{"compound": "silver bismuth diselenide", "space_group": "P-3m1, No. 164", "system": "start: r²SCAN", "method": "GW (G₀W₀@r²SCAN)", "computed E_gap [eV]": 0.8}